Calculated properties

| Formula | Space group | Theory | Remark | Result |
|---|---|---|---|---|
| Ga5 Mn1 Ti1 | No. 123 | r2SCAN | - | mean Bader basin volume V_Bader of Ti 11.2 Å3; mean Bader basin volume V_Bader of Mn 12.7 Å3; mean Bader basin volume V_Bader of Ga 17.2 Å3 |
| LaYCo2Ga2 | P-3m1 | r2SCAN | - | orbital-resolved DOS at E_F for La 5d (eV⁻¹ per La atom) 0.84; orbital-resolved DOS at E_F for La 4f (eV⁻¹ per La atom) 0.12; orbital-resolved DOS at E_F for Y 4d (eV⁻¹ per Y atom) 0.64; orbital-resolved DOS at E_F for Co 3d (eV⁻¹ per Co atom) 0.99; orbital-resolved DOS at E_F for Ga 4s (eV⁻¹ per Ga atom) 0.024; orbital-resolved DOS at E_F for Ga 4p (eV⁻¹ per Ga atom) 0.64 |
| Au2 Cu3 La1 | No. 191 | r2SCAN | - | magnitude of the Cu quadrupole coupling constant 31.3 MHz; frequency of the uppermost Cu NQR line 15.7 MHz |
| Al1 H1 Te1 | No. 1 | r²SCAN+rVV10 | - | occupied Te 5p band centre relative to the VBM -2.40 eV |
| Ag1 F1 O3 S1 | No. 12 | r²SCAN+rVV10 | elastically unstable | stiffness coefficient c11 29.7 GPa; stiffness coefficient c12 23.4 GPa; stiffness coefficient c13 20.9 GPa; stiffness coefficient c22 42.0 GPa; stiffness coefficient c23 16.9 GPa; stiffness coefficient c33 40.1 GPa |
| Ag2 F6 Mg1 Pd1 | No. 12 | r2SCAN | - | theoretical energy band gap 1.47 eV |
| Cl4 Cs1 Li1 Na2 | No. 63 | r²SCAN+rVV10 | - | average Cs Bader charge 0.85 e; average Na Bader charge 0.89 e; average Li Bader charge 0.89 e; average Cl Bader charge -0.88 e |
| Ac1 O6 Pu1 Zn1 | No. 149 | r²SCAN+U | - | ΔH_f -2.58 eV per atom |
| Cu9 La1 Mg2 | No. 194 | r2SCAN | - | CIELAB lightness L* 83; a* (CIELAB colour) 6; yellowness (b*) 4; C*_ab 8 |
| Co3 F12 Na5 | No. 189 | r²SCAN+U | - | magnetic polarization J 0.49 T; electron spin polarisation at ε_F -100 % |
| Bi2 Ca1 La3 | No. 115 | r²SCAN+rVV10 | - | NN Ca–La separation 3.34 Å; NN La–Bi separation 3.38 Å |
| Ca1 Cl6 Cs2 Ge1 | No. 225 | r²SCAN+rVV10 | - | CBM effective mass 0.69 m_e |